First-principles data

| crystal | symmetry | case | theory | remark | result |
|---|---|---|---|---|---|
| NpNa₅O₆ | C2/m, monoclinic | neutral V_Na (site 2 of 3), 36-atom cell, chemical potentials of the pure elements | r2SCAN | - | energy of formation 4.28 eV |
| Sr3LaPt8 | Cm | neutral C interstitial, 36-atom cell, from the pure elements | PET-MAD-S 1.6 (machine-learned potential) | - | energy of formation 2.22 eV |
| La2RuSi | R3m | neutral Ru vacancy, 28-atom cell | HSE06 | doubtful: the average over energy may be far from the value at the Fermi level itself, and can even change the other way | D(E) averaged from about 0.4 eV below to about 0.4 eV above E_F 0.784 states/eV per atom |
| iron monoboride | Cmcm, orthorhombic | - | PBEsol+DMFT | - | largest persistent d-electron local moment in the paramagnet 0.795 μB; highest instantaneous on-site magnetic moment of the d electrons 1.837 μB; quasiparticle mass renormalisation 2.295 |
| SnGaZn₂Pd₄ | P4/mmm, tetragonal | Cd_Zn (14-fold site), 1 of 8 replaced | optB88-vdW | doubtful: it includes the strain energy of another functional's geometry | substitution energy E_sub 0.02 eV |
| In₂ScY₅N₂ | I4/mmm, tetragonal | - | PET-MAD-S 1.6 (machine-learned potential) | - | Voigt–Reuss–Hill shear modulus 59.81 GPa; aggregate Young's modulus Y (VRH) 145.0 GPa; max. Γ phonon freq. (computed cell) 422.5 1/cm; mixing energy relative to Sc₃InN and Y₃InN in the Pm3̄m structure 10.97 meV per atom; Poisson's ratio (Hill) 0.212; longitudinal wave velocity of the polycrystalline aggregate 5.356 km/s |
| Al₂Ga₅Sb₇ | Cm, monoclinic | Sn_Ga (site 5 of 5), 1 of 15 replaced | r2SCAN | doubtful: it includes the strain energy of another functional's geometry | substitution energy E_sub 1.06 eV |
| CuIr₄La₂Si₃ | P4̄m2, tetragonal | neutral V_Ir (site 2 of 3), 30-atom cell, chemical potentials of the pure elements | PET-OMat-S (machine-learned potential) | - | energy of formation 2.60 eV |
| CuRb₅O₂Te | P4/mmm, tetragonal | - | r2SCAN | - | photon energy at which the absorption coefficient reaches 10 μm⁻¹ 2.833 eV; reflectivity at 589 nm 11.67 %; real part of the complex refractive index at 589 nm 2.038; k (589 nm) 0.003; real part of the complex refractive index at 193 nm 1.354; k (193 nm) 1.113 |
| Al₇Co₂Fe₂ | C2/m, monoclinic | (0 1 0)-oriented surface, 11.1 Å slab | r2SCAN | - | net magnetic moment μ 0.54 μ_B/atom |
| Zn₂Cd₃S₃Te₂ | I4̄m2, tetragonal | neutral V_Cd (next to 4 S), 30-atom cell, chemical potentials of the pure elements | PBEsol | - | energy of formation 3.23 eV |
| Cd₆SSe₂Te₃ | C222, orthorhombic | neutral V_Cd (next to 2 Se and 2 Te), 24-atom cell, chemical potentials of the pure elements | r2SCAN+SOC | doubtful: it includes the strain energy of another functional's geometry | energy of formation 2.92 eV |
| GaAl₂WHf₂ | C2/m, monoclinic | - | r2SCAN+SOC | - | volume per atom 17.2 Å³/atom |
| Au₈Cr | I4/mmm, tetragonal | Pt_Au (next to 10 Au and 2 Cr), 1 of 24 replaced | MS-PBEl | - | D(E) averaged from about 0.4 eV below to about 0.4 eV above E_F 0.385 states/eV per atom; DOS spin polarization near E_F 20.59 %; largest atomic spin magnetic moment 3.834 μB |
| Co3Pd | P63/mmc | (0001) surface, 8.2 Å film | HISS | doubtful: the result may owe much to the strain of another method's geometry | E_vac − E_F 4.25 eV |
| smirnite (Bi₂TeO₅) | - | P_Bi (3-fold site), 1 of 8 replaced | SevenNet-0 (machine-learned potential) | doubtful: it includes the strain energy of another functional's geometry | substitution energy E_sub -1.05 eV |
| PtIrGe | F4̄3m, cubic | neutral Ge_Pt, supercell of 24 atoms | PBEsol | - | D(E) averaged from about 0.4 eV below to about 0.4 eV above E_F 0.288 states/eV per atom |
| In3GaAl2P6 | Pm | neutral Al vacancy (site 2 of 2), 24-atom cell, from the pure elements | LDA | doubtful: it includes the strain energy of another functional's geometry | energy of formation 4.97 eV |
| NiLaSi₂ | R3̄m, rhombohedral | (112̄0)-oriented surface, 7.8 Å slab | PBEsol | - | D(E) averaged from about 0.2 eV below to about 0.2 eV above E_F 0.420 states/eV per atom |
| Sc2NbZn | P4/mmm | (110) surface, 6.5 Å film | PBEsol | - | D(E) averaged from about 0.2 eV below to about 0.2 eV above E_F 1.162 states/eV per atom |
| InBP₂ | R3m, rhombohedral | (112̄0)-oriented surface, 7.3 Å slab | HISS | - | theoretical E_g 1.72 eV |
| Pt2NiCuAl6 | Cm | Mn substituting for Pt (next to 8 Al, 2 Cu and 1 Pt), 1 in 6 | MS-PBEl | - | D(E) averaged from about 0.4 eV below to about 0.4 eV above E_F 0.292 states/eV per atom |
| Hg₆CdTe₇ | Cm, monoclinic | Se_Te (site 6 of 7), 1 of 21 replaced | r2SCAN | - | substitution energy E_sub -0.05 eV |
| Pd₈PtFeMn₂ | Cm, monoclinic | - | HSE12s | - | net magnetic moment μ 1.27 μ_B/atom |